DFT results

tetragonal HfCo2Si2 in I4/mmm, point defect Ir_Hf, 11.1% Ir / DFT (r2SCAN) / density of states within about 0.4 eV of the Fermi energy: 0.486 states/eV per atom
rhombohedral MnMgC2O6 in R-3, point defect N_O, 1 in 18 / r2SCAN+rVV10 / net spin magnetization integrated over the cell: 14 Bohr magnetons / largest on-site spin moment: 4.427 Bohr magnetons